Calculations on interstitial F at the Σ5 (310)[001] symmetric tilt grain boundary in fluorite CoSi2 (1.12 solute atoms per nm²) with PBEsol (remark: not checked against measurements; a lower structure may exist) yield a segregation energy from the same sort of site in bulk CoSi2 (negative if bound) (most stable site) of -1.29 eV.